Calculated properties

Nb_Si in ZrSi₂(021) (Si-terminated, top-plane site), cell axes ordered c < a < b | r²SCAN+rVV10 on rescaled rev-vdW-DF2 geometries (remark: the same calculation in rev-vdW-DF2 missed its lab check on pure metals) | E_sub (Nb replacing Si, solid Nb and Si as references): 2.46 eV | segregation energy relative to the equivalent site 5.6 Å below the surface (negative if this site is favored): 0.82 eV
Hf_Si in tetragonal MoSi₂(110) (Mo/Si termination, site depth 4.5 Å) | rev-vdW-DF2 (remark: this method missed its lab check on pure metals) | E_sub (Hf replacing Si, solid Hf and Si as references): 1.51 eV
Ge substituting for Ru in amorphous Ru₈₀P₂₀, mean across local environments, one per site | PBEsol on r²SCAN geometries (remark: not checked against measurements; a learned potential made the glass) | energy of substitution with Ge and Ru chemical potentials taken from the bulk elements: -0.55 eV
Sc_Si defect 2.8 Å beneath the Si/Ti-terminated (131) surface of C54 TiSi₂, c > b > a cell setting | rev-vdW-DF2 (remark: this method missed its lab check on pure metals) | E_sub (Sc replacing Si, solid Sc and Si as references): 0.88 eV | segregation energy relative to the equivalent site 4.6 Å below the surface (negative if this site is favored): -0.08 eV